Simulation summary

When Ba2LaBiO6 (space group C2/m) is calculated with r²SCAN+rVV10, the bulk modulus K is 119 GPa.